First-principles data

With r2SCAN meta-GGA, we obtain for CaTi4SnGe2O12 (Pmmn) a net magnetization of 0.0 μB/atom.
With the study of adsorption in HSE06 (starting from r²SCAN's structures), we obtain for the (1-24) surface of Li11Ti5O16 (P-1) a HSE06-calculated hydrogen adsorption energy ΔE_H of -2.80 eV.
Calculations on Mg4Rh5Hg2 (P4/mmm) with r2SCAN meta-GGA yield a ΔH$_f$ of -0.3 eV/atom.
With r²SCAN+rVV10, we obtain for monoclinic LiCuCdSiSe$_2$S$_2$ (C2) a ΔH$_f$ of -0.8 eV/atom.